an optimally tuned hybrid (PBE-based, with a spin-orbit correction) gives aluminate sodalite Cd4Al6O12Te a calculated energy difference ΔE_g between the smallest direct and fundamental band gaps using the optimally tuned (OT) hybrid of 0.00 eV.

an optimally tuned hybrid (PBE-based, with a spin-orbit correction) predicts that CsAlO2 [Fd-3m] has a calculated energy difference ΔE_g between the smallest direct and fundamental band gaps using the optimally tuned (OT) hybrid of 0.00 eV.